DFT results

Q: What does r2SCAN give for Na2PdS2 (Cmc21)?
A: The crystallographic density Dx is 3.61 g/cm³ and the atomization energy per atom is 3.43 eV/atom.

Q: What does r²SCAN+rVV10 give for Hg3Cl2 (I4/mmm)?
A: The E_form is -0.5 eV/atom.

Task: estimate the a learned potential, at 300 K with vibrations, on a structure that the potential relaxed and DFT didn't result for Tm2Ag4Zn3 (C2/m).
Answer: vibrationally corrected equilibrium volume at room temperature (machine learning interatomic potential) 18.31 Å³/atom

When BaO (NaCl structure, Fm-3m) is measured, the band gap is 3.98 eV (2 K, direct, at X).
Task: estimate the DD-r²SCANH with spin-orbit coupling result for BaO (R3m).
Answer: calculated energy band gap 4.4 eV